Relaxed structures from a DFT study of one Ne atom on free-standing monolayer 1H-MoS2 with a vacancy of one Mo and three of its S neighbours (cut from the upper face)

They can include metastable forms, forms that only their symmetry keeps from distorting, and reference structures, such as a clean host or a free molecule. Many lattices were held, and may come from another functional. Learned potentials proposed many of the starting structures, and made any amorphous part.

A sheet (26 Mo, 1 Ne and 51 S atoms), relaxed in r2SCAN+rVV10:
78
Lattice="14.2902 8.2505 0 -14.2902 8.2505 0 0 0 17" pbc="T T F"
S -3.209 1.852 6.044
S -1.618 4.604 6.076
S 1.637 4.575 6.118
S 0.002 7.325 6.146
S 9.493 7.349 6.076
S -11.091 10.059 6.128
S -6.344 12.836 6.146
S -3.144 12.794 6.117
S 0.033 12.823 6.127
S -7.978 4.605 6.193
S -4.795 4.585 6.164
S 4.776 4.591 6.161
S -9.573 7.339 6.172
S -6.365 7.328 6.17
S -3.193 7.335 6.152
S 3.185 7.341 6.16
S 6.34 7.346 6.152
S -7.931 10.086 6.16
S -4.766 10.07 6.159
S -1.589 10.067 6.16
S 1.59 10.073 6.16
S 4.761 10.097 6.17
S 7.921 10.109 6.165
S 3.147 12.869 6.172
S 0.063 1.599 6.538
S -1.351 15.646 6.543
Mo -1.602 2.767 7.549
Mo 11.092 8.255 7.548
Mo -4.749 2.741 7.703
Mo 1.645 2.788 7.663
Mo 4.774 2.758 7.715
Mo -9.581 5.531 7.742
Mo -6.368 5.504 7.737
Mo -3.182 5.497 7.702
Mo 0.003 5.462 7.675
Mo 3.185 5.511 7.721
Mo 6.363 5.513 7.709
Mo -4.772 8.244 7.726
Mo -1.594 8.232 7.709
Mo 1.589 8.238 7.715
Mo -11.126 8.3 7.724
Mo -7.948 8.256 7.721
Mo 4.764 8.259 7.726
Mo 7.938 8.256 7.702
Mo -6.341 11.004 7.715
Mo -3.182 10.985 7.72
Mo -0.002 10.985 7.715
Mo 3.166 11.004 7.721
Mo 6.339 11.012 7.737
Mo -1.592 13.679 7.662
Mo 1.538 13.733 7.724
Mo -4.728 13.767 7.674
S 1.169 15.824 8.582
S -3.026 1.746 9.187
S -1.57 4.501 9.204
S 7.976 4.61 9.25
S 9.607 7.359 9.204
S 3.131 1.86 9.282
S -7.972 4.602 9.294
S -4.752 4.566 9.271
S 1.567 4.566 9.258
S 4.78 4.592 9.274
S -6.364 7.337 9.291
S -3.175 7.314 9.276
S -0.005 7.288 9.251
S 3.176 7.335 9.284
S 6.368 7.342 9.276
S -9.589 7.396 9.287
S -7.932 10.096 9.274
S -4.765 10.081 9.284
S -1.588 10.064 9.273
S 1.581 10.07 9.274
S 4.753 10.092 9.292
S 7.959 10.082 9.271
S -3.172 12.859 9.257
S -0.046 12.855 9.281
S 3.09 12.855 9.287
Ne -1.572 15.572 10.955

A sheet (26 Mo, 1 Ne and 51 S atoms), relaxed in r2SCAN+rVV10:
78
Lattice="14.2902 8.2505 0 -14.2902 8.2505 0 0 0 17" pbc="T T F"
S -3.201 1.86 6.076
S -1.611 4.611 6.108
S 1.645 4.581 6.15
S 9.501 7.355 6.107
S -7.97 4.611 6.225
S -4.787 4.593 6.196
S 4.784 4.598 6.193
S 7.954 4.591 6.179
S -9.565 7.346 6.203
S -6.357 7.335 6.203
S -3.185 7.342 6.185
S 0.01 7.332 6.178
S 3.193 7.347 6.191
S 6.349 7.352 6.184
S -11.083 10.065 6.159
S -7.923 10.093 6.193
S -4.758 10.077 6.192
S -1.582 10.074 6.193
S 1.597 10.08 6.192
S 4.768 10.104 6.202
S 7.929 10.116 6.196
S -3.136 12.801 6.15
S 0.04 12.83 6.16
S 3.154 12.875 6.204
S 0.071 1.608 6.565
S -1.343 15.654 6.576
Mo -1.594 2.774 7.58
Mo 11.1 8.262 7.579
Mo -4.741 2.748 7.734
Mo 1.652 2.794 7.694
Mo 4.782 2.764 7.748
Mo -3.174 5.504 7.734
Mo 0.011 5.468 7.706
Mo 6.371 5.52 7.742
Mo -1.586 8.239 7.742
Mo 1.597 8.245 7.747
Mo 7.946 8.263 7.734
Mo -6.333 11.011 7.748
Mo 0.006 10.992 7.748
Mo -1.585 13.686 7.695
Mo -4.721 13.773 7.707
Mo -9.574 5.537 7.774
Mo -6.361 5.511 7.769
Mo 3.193 5.517 7.752
Mo -11.118 8.306 7.755
Mo -7.941 8.262 7.753
Mo -4.764 8.251 7.759
Mo 4.772 8.266 7.758
Mo -3.174 10.993 7.753
Mo 3.174 11.01 7.753
Mo 6.347 11.018 7.769
Mo 1.545 13.74 7.756
S -13.115 7.583 8.609
S -3.019 1.754 9.217
S -1.562 4.507 9.236
S 9.616 7.366 9.236
S 3.139 1.866 9.313
S -7.965 4.608 9.326
S -4.745 4.573 9.302
S 1.575 4.572 9.289
S 4.788 4.599 9.306
S 7.983 4.616 9.283
S -6.357 7.344 9.324
S -3.167 7.321 9.308
S 0.003 7.294 9.283
S 3.185 7.341 9.316
S 6.377 7.348 9.307
S -9.581 7.402 9.319
S -7.925 10.102 9.306
S -4.757 10.088 9.317
S -1.58 10.07 9.306
S 1.589 10.076 9.306
S 4.76 10.098 9.324
S 7.967 10.089 9.302
S -3.164 12.866 9.29
S -0.039 12.861 9.314
S 3.097 12.861 9.318
Ne -1.503 15.617 10.924

A sheet (26 Mo, 1 Ne and 51 S atoms), relaxed in r2SCAN+rVV10:
78
Lattice="14.2902 8.2505 0 -14.2902 8.2505 0 0 0 17" pbc="T T F"
Ne -12.762 7.373 6.089
S -3.204 1.851 7.661
S -1.614 4.604 7.693
S 1.642 4.574 7.736
S 9.498 7.348 7.693
S -11.085 10.059 7.746
S -3.14 12.794 7.736
S 0.038 12.823 7.746
S -7.974 4.605 7.81
S -4.79 4.585 7.782
S 4.781 4.591 7.779
S -9.569 7.34 7.789
S -6.361 7.327 7.788
S -3.188 7.335 7.77
S 0.006 7.325 7.765
S 3.19 7.341 7.778
S 6.345 7.346 7.77
S -7.926 10.086 7.778
S -4.761 10.07 7.778
S -1.585 10.067 7.779
S 1.593 10.073 7.778
S 4.765 10.097 7.788
S 7.926 10.109 7.782
S -6.34 12.834 7.764
S 3.15 12.869 7.789
S 0.068 1.599 8.154
S -1.349 15.644 8.154
Mo -1.597 2.766 9.165
Mo 11.097 8.253 9.165
Mo -4.744 2.74 9.319
Mo 1.65 2.787 9.28
Mo 4.779 2.757 9.334
Mo -3.178 5.496 9.319
Mo 0.007 5.461 9.292
Mo 3.189 5.511 9.339
Mo 6.368 5.513 9.328
Mo -4.767 8.243 9.344
Mo -1.589 8.231 9.328
Mo 1.594 8.238 9.334
Mo -11.121 8.301 9.342
Mo -7.944 8.255 9.338
Mo 4.769 8.259 9.344
Mo 7.943 8.256 9.319
Mo -6.337 11.003 9.333
Mo -3.177 10.985 9.339
Mo 0.002 10.985 9.334
Mo 3.17 11.004 9.339
Mo -1.588 13.68 9.28
Mo 1.542 13.733 9.343
Mo -4.725 13.766 9.292
Mo -9.578 5.53 9.359
Mo -6.364 5.503 9.354
Mo 6.343 11.012 9.354
S -13.12 7.576 10.191
S -3.02 1.744 10.803
S -1.565 4.499 10.821
S 9.612 7.358 10.821
S 3.136 1.86 10.9
S -7.968 4.602 10.911
S -4.748 4.565 10.887
S 1.572 4.565 10.875
S 4.785 4.592 10.892
S 7.98 4.609 10.869
S -6.361 7.337 10.909
S -3.171 7.312 10.893
S -0.001 7.287 10.869
S 3.181 7.334 10.902
S 6.373 7.342 10.893
S -9.584 7.396 10.905
S -7.927 10.095 10.892
S -4.761 10.08 10.902
S -1.584 10.063 10.892
S 1.585 10.07 10.892
S 4.757 10.092 10.909
S 7.964 10.082 10.888
S -3.167 12.859 10.875
S -0.042 12.856 10.9
S 3.094 12.854 10.905
